Computed values

When the (100) surface of YTi2Al4 (I4/mmm) (3.4 Å film) is calculated with rMS-RPBEl, the near-Fermi-level density of states (DOS, window half-width ≈ 0.2 eV) is 1.290 states/eV per atom. We ran SevenNet-l3i5 (machine-learned potential) on Li incorporated on the Ga sublattice (Li_Ga) in Hf2TiGa2 (#127) (substitution level 1/12) and found that its substitution energy is 2.06 eV. When CaTi2Ir2 (#139) is calculated with TASK, the near-Fermi-level density of states (DOS, window half-width ≈ 0.2 eV) is 0.738 states/eV per atom. We ran r²SCAN+SOC on LaPdCuZn (#160) and found that its near-Fermi-level density of states (DOS, window half-width ≈ 0.4 eV) is 0.571 states/eV per atom. We ran HSE06 on Mg2Zn3S4Te (#160) and found that its cell parameter a is 3.990 angstrom, its c lattice constant is 49.70 angstrom, its theoretical density is 3.639 g/cm³, its ⟨dNN⟩ is 2.406 angstrom and its minimum distance between any two atoms is 2.346 angstrom. When the (001) surface of CoNi5 (P2/m) (6.0 Å film) is calculated with vdW-DF-cx, the near-Fermi-level density of states (DOS, window half-width ≈ 0.2 eV) is 1.523 states/eV per atom, the near-EF spin polarization is -79.75 % and the maximum site-projected spin moment is 1.742 μB. We ran PBEsol on CaAgF3 (#161) and found that its bulk modulus B is 61 GPa. We ran SevenNet-l3i5 (machine-learned potential) on a neutral Pd-on-Se antisite (Pd_Se) in Ba2PdSe (#166) (28-atom simulation cell, with respect to the elemental phases) and found that its defect formation enthalpy ΔHf is 3.48 eV. We ran r²SCAN+rVV10 on Al5BN6 (P-62m) and found that its Γ-point frequency of the computational cell's topmost phonon branch is 1064 1/cm. We ran rMS-RPBEl on the (11-20) surface of SnZrBr6 (R-3) (10.2 Å film) and found that its valence band maximum below the vacuum level is 6.58 eV. We ran BLYP on Al substituting for Sn in AuSn2 (C2/c) (1 in 16) and found that its near-Fermi-level density of states (DOS, window half-width ≈ 0.4 eV) is 0.436 states/eV per atom. When a neutral C vacancy (V_C) (next to 1 Si and 3 Ti) in WTiSi3C5 (#156) (40-site supercell) is calculated with r2SCAN, the near-Fermi-level density of states (DOS, window half-width ≈ 0.4 eV) is 0.310 states/eV per atom.